DFT results

We ran transition-state theory on optB88-vdW//r2SCAN+rVV10 (no better than guessing on published processes) on the initial uptake of HfCl4 with no inhibitor on clean Cu(111) versus hydroxylated monoclinic ZrO₂(1̄11) with bridging OH at 4.5 per nm² (precursor supplied at 10 Pa) (remark: r2SCAN+rVV10 missed its lab check on sticking probabilities; first steps on ideal surfaces, not a film's selectivity; the limits are for a further step that takes 1 s or no time; this approach missed its lab check on selectivity; uptake on ZrO2 may be too high) and found that its lower limit of log10 of the uptake rate on Cu(111) over that on ZrO2 (150 °C) is -8.1, its lower limit of log10 of the uptake rate on Cu(111) over that on ZrO2 (250 °C) is -9.6, its lower limit of log10 of the uptake rate on Cu(111) over that on ZrO2 (350 °C) is -10.6, its upper limit of log10 of the uptake rate on Cu(111) over that on ZrO2 (150 °C) is 0.0, its upper limit of log10 of the uptake rate on Cu(111) over that on ZrO2 (250 °C) is 0.0 and its upper limit of log10 of the uptake rate on Cu(111) over that on ZrO2 (350 °C) is 0.0.
When Hf(Zr) substitutional point defect at the 180° domain wall with (010) wall plane in FE orthorhombic Pca2_1 ZrO₂ (defect of charge 0 at (0, 0, 0) in paraelectric parent coordinates, one per 54 Å² of Pbca-like wall, tetragonal pattern inverted, polar layers unshifted) is calculated with HSE06 on r2SCAN+rVV10 geometries (remark: not checked against measurements), the binding energy to the wall (positive if they attract) is 0.002 eV and the size of its energy difference between the two domains is 0.001 eV.
We ran RPBE on fcc-Ir(111)/N/fcc-Ir(111) with an interfacial N areal density of 12.1 nm⁻² (aligned leads with parallel close-packed rows, layers given bottom to top) (remark: the same calculation in r2SCAN missed its lab check; an idealized interface) and found that its work of separation (at the weakest cut) is 1.18 J/m².
We ran DFT (r2SCAN) on interstitial rhodium (Rhᵢ) in wurtzite gallium(III) nitride (P6₃mc) (M_tot = 1 μ_B at q = 0, M_tot = 0 μ_B at q = -1, metastable state at q = 0) (remark: such values missed their lab check) and found that its emission width at 0 K (hole capture at charge -1) is 0.40 eV.
When the gas-phase reaction GaMe2(hmds) → GaMe2 + hmds (hmds: bis(trimethylsilyl)amido) is calculated with CCSD(T)//PBE0-D3(BJ) (remark: not checked against measurements), the bond dissociation enthalpy at 298 K is 417.4 kJ/mol.
When a Mo atom (in C5MoO5; bonded to 5 C, and to 4 W of the surface) of the adsorbed product of the step Mo(CO)6 → Mo(CO)5* + CO* on clean (110) surface of tungsten (surface concentration Γ = 0.88 nm⁻²) is calculated with PBEsol ΔSCF on r2SCAN+rVV10 geometries (remark: not checked against measurements; the product may have lower forms; less sure for a transition metal in a compound), the core-level Mo 3d5/2 binding-energy shift (relative to Mo bonded to 6 C in gaseous hexacarbonylmolybdenum, after adding the adsorbate-free surface's work function) is -2.26 eV.
We ran DFT (r2SCAN) on Mn migration by the interstitial mechanism in HfO2 (Pca21) (path: the lowest for long-range travel along one line, charge 0) (remark: a change of spin could lower the barrier; a rival form or path lies close; the supercell may bias an open shell's anisotropy; not checked against measurements) and found that its slope of the migration barrier with tensile biaxial strain in the (001) plane is -147 meV/% and its slope of the migration barrier with tensile strain under uniaxial stress along [100] is -49 meV/%.
When an O atom (bonded to 2 In and 1 Ga; 2.86 Å from the defect) at an O vacancy (charge 0; the missing O was bonded to 2 Ga and 1 Zn; nearest metals Zn at 1.5 Å, Ga at 1.5 Å, Ga at 2.6 Å, In at 3.3 Å and In at 3.8 Å) in amorphous InGaZnO4 of low density (5.24 g/cm³) is calculated with LAK on r2SCAN geometries (remark: such values missed their lab check; a learned potential made the glass; includes a lasting rearrangement of the glass; the sign means little, as η is near 1), the quadrupole coupling C_Q of ¹⁷O is 2.65 MHz.